Simulation summary

- In2GaAs2Sb in P3m1, tin-for-indium substitution (next to 4 As), 12.5% Sn substitution: PBE+rVV10L DOS near EF (about ±0.4 eV) 0.146 states/eV per atom
- WMoGeSi3 in Amm2, neutral Mo-on-Ge antisite, 36-atom cell: DFT (r2SCAN) (remark: doubtful) DOS near EF (about ±0.4 eV) 0.257 states/eV per atom
- TiNbAlC in P-3m1, vanadium-for-niobium substitution, 12.5% V substitution: DFT (PBEsol) DOS near EF (about ±0.4 eV) 0.357 states/eV per atom
- Nb2MoN3 in Cmcm, neutral vacant niobium site, simulation box of 36 atoms: DFT (r2SCAN) DOS near EF (about ±0.4 eV) 0.212 states/eV per atom
- TaW3S6Te2 in P3m1, antimony-for-tellurium substitution (next to 3 W), 25% Sb substitution: vdW-DF (remark: doubtful) DOS near EF (about ±0.4 eV) 0.314 states/eV per atom
- LaCeB4C4 in P4/m: DFT (PBE) (remark: doubtful: the cells may be in different spin or electronic states, so their differences needn't come from the stated change) DOS near EF (about ±0.4 eV) 0.658 states/eV per atom, ΔE_mix vs. P4/mbm CeB2C2 and P4/mbm LaB2C2 8.223 meV per atom
- Sr3Ca3Hg4 in Amm2: DFT (r2SCAN) DOS near EF (about ±0.4 eV) 0.770 states/eV per atom
- ScSbSeTe2 in R3m: DFT-LDA (remark: doubtful) DOS near EF (about ±0.4 eV) 0.059 states/eV per atom
- Sn3Si4 in Cm, neutral Si vacancy (site 8 of 8), 42-atom cell: DFT (r2SCAN) DOS near EF (about ±0.4 eV) 0.168 states/eV per atom
- A15 Mo3Al, neutral vacant molybdenum site, simulation box of 32 atoms: DFT (PBEsol) DOS near EF (about ±0.4 eV) 0.551 states/eV per atom
- Au3AgCu2Sn2 in Pm: DFT (PBE) DOS near EF (about ±0.4 eV) 0.292 states/eV per atom
- Ti3Ta5C4 in P3m1: revPBE DOS near EF (about ±0.4 eV) 0.618 states/eV per atom
- TiW in Pm-3m, neutral Ti vacancy, 32-atom cell: DFT (PBE) DOS near EF (about ±0.4 eV) 1.092 states/eV per atom
- VMoC in Cm, niobium-for-vanadium substitution, biaxial ε∥ = +1% on (11-20), 25% Nb: DFT (PBEsol) DOS near EF (about ±0.4 eV) 0.492 states/eV per atom
- Ta2NbCN2 in P1, hafnium-for-niobium substitution, substitution level 1/6: DFT (r2SCAN) DOS near EF (about ±0.4 eV) 0.241 states/eV per atom
- TaNbN2 in P-6m2, hafnium-for-tantalum substitution, substitution level 1/9: DFT (PBEsol) DOS near EF (about ±0.4 eV) 0.225 states/eV per atom
- TaWMo2 in Fm-3m, silver-for-molybdenum substitution, substitution level 1/16: LAK DOS near EF (about ±0.4 eV) 0.505 states/eV per atom
- TaMoSe4 in P-6m2, tungsten-for-molybdenum substitution, substitution level 1/4: optB88-vdW DOS near EF (about ±0.4 eV) 0.369 states/eV per atom
- alpha-Ta2C in P-3m1, neutral tantalum self-interstitial, simulation box of 27 atoms: optB88-vdW DOS near EF (about ±0.4 eV) 0.331 states/eV per atom
- HfTa3Se3O5 in Pmm2: DFT-LDA DOS near EF (about ±0.4 eV) 0.382 states/eV per atom
- Ti4NbAl2C3 in R3m, S substituting for C (site 1 of 3), 1 in 12: DFT (r2SCAN) DOS near EF (about ±0.4 eV) 0.364 states/eV per atom
- MoTaS2Se2 in P-6m2, chlorine-for-sulfur substitution, substitution level 1/8: r2SCAN+rVV10 DOS near EF (about ±0.4 eV) 0.273 states/eV per atom
- shandite-type Ni3In2S2, neutral vacant indium site (6-fold site), simulation box of 28 atoms: DFT (PBEsol) DOS near EF (about ±0.4 eV) 0.513 states/eV per atom
- C15 ZrZn2 in Fd-3m, titanium-for-zirconium substitution, substitution level 1/8: DFT (PBE) (remark: doubtful) DOS near EF (about ±0.4 eV) 0.965 states/eV per atom
- Pt3Se2Te4 in Cm, neutral vacant selenium site (site 2 of 2), simulation box of 27 atoms: r2SCAN+rVV10 DOS near EF (about ±0.4 eV) 0.306 states/eV per atom
- orthorhombic TiNiSi: DFT (PBE) DOS near EF (about ±0.4 eV) 0.556 states/eV per atom
- Sn3Ge5 in Pm, antimony-for-tin substitution (site 6 of 6), 8.33% Sb substitution: DFT (PBEsol) DOS near EF (about ±0.4 eV) 0.171 states/eV per atom
- SnGe4 in C2/m: DFT (PBEsol) DOS near EF (about ±0.4 eV) 0.071 states/eV per atom
- face-centered cubic La, substitutional yttrium dopant, substitution level 1/27: WC (remark: doubtful: the cells may differ in a second way, such as a distortion that only some of them made, so their differences needn't come from the stated change) DOS near EF (about ±0.4 eV) 1.621 states/eV per atom
- MnP-type PdGe in Pnma, (010) surface, 5.4 Å film: DFT (PBEsol) DOS near EF (about ±0.4 eV) 0.447 states/eV per atom
- TaMoS3Se in P3m1, neutral vacant tantalum site, simulation box of 24 atoms: DFT-LDA DOS near EF (about ±0.4 eV) 0.206 states/eV per atom
- PtSeTe in P3m1, aluminum-for-platinum substitution, substitution level 1/9: r2SCAN+D3(BJ) DOS near EF (about ±0.4 eV) 0.266 states/eV per atom